Computed values

CsIS3 in R3m
functional: HSE06
theoretical VBM–CBM gap: 1.93 eV

LaPdAu2 in R3m
functional: HSE06
theoretical VBM–CBM gap: 0.00 eV

Pb2Pt3SiTi3 in P3m1
functional: DD-RSH-CAM
theoretical VBM–CBM gap: 0.86 eV

CP2Zn in R-3m
functional: PBEsol
theoretical VBM–CBM gap: 0.00 eV

As2Cd in I4_122, uniaxial strain ∥ [110]: -1.5%
functional: DD-r2SCANH
theoretical VBM–CBM gap: 0.93 eV
experimental value: unstrained As2Cd (tetragonal, I4122): band gap 1.0 eV

CrB-type GeY
functional: r2SCAN+D3(BJ)
theoretical VBM–CBM gap: 0.00 eV
experimental value: band gap 0 eV (metallic, no gap)

AuBaSn in P6_3/mmc, (11-20) in-plane biaxial strain of +0.75%
functional: PBEsol
theoretical VBM–CBM gap: 0.00 eV

AgNi2Ta in P4/mmm, lattice parameters set to VNi2Ag values
functional: HSE06
theoretical VBM–CBM gap: 0.00 eV

LaSi2SrZn2 in P-3m1
functional: HSE12s
theoretical VBM–CBM gap: 0.00 eV

Eu2O2S in P-3m1
functional: HSE06
remark: doubtful
theoretical VBM–CBM gap: 1.79 eV

Ir2Pt in P-3m1
functional: optB88-vdW
theoretical VBM–CBM gap: 0.00 eV

Al4AsN2Sb in Pmm2
functional: BEEF-vdW
theoretical VBM–CBM gap: 0.00 eV

Sc2Sn in P63/mmc, on the lattice of Ti2Sn
functional: HISS
theoretical VBM–CBM gap: 0.00 eV

AsF6K in R-3, uniaxial strain ∥ [0001]: -1.5%
functional: r2SCAN
theoretical VBM–CBM gap: 6.55 eV

HfNiPtSi2 in I-4m2
functional: HSE12
theoretical VBM–CBM gap: 0.00 eV

GePtZr in F-43m, at a pressure of 1.5 GPa
functional: HSE06
theoretical VBM–CBM gap: 1.62 eV

InLuO8W2 in P-3m1, lattice parameters set to ScInW2O8 values
functional: PBEsol
theoretical VBM–CBM gap: 3.35 eV

Au3LiZn2 in P4/mmm
functional: HSE06
theoretical VBM–CBM gap: 0.00 eV

In3Al3NP5 in P3m1, +0.5% uniaxial strain along [1-100]
functional: HSE06
theoretical VBM–CBM gap: 0.29 eV

BaLu4O9Sr2 in R3
functional: HSE06
theoretical VBM–CBM gap: 5.05 eV

AlBi3Ga3P in Pmm2
functional: HSE06
theoretical VBM–CBM gap: 0.00 eV

Zr2Ge in P4/nmm
functional: optPBE-vdW
theoretical VBM–CBM gap: 0.00 eV

Ga3AlAs3Sb in R3m
functional: HISS
theoretical VBM–CBM gap: 1.07 eV

Pb4S2Se3Sn2Te in C2
functional: HSE12
theoretical VBM–CBM gap: 0.67 eV